Simulation summary

| compound | space group | case | functional | n at 589 nm including e–h interaction |
|---|---|---|---|---|
| PbHfO3 (lead hafnate) | R3m | (0001)-plane biaxial strain: -2.25% | HSE06+BSE | 2.577 |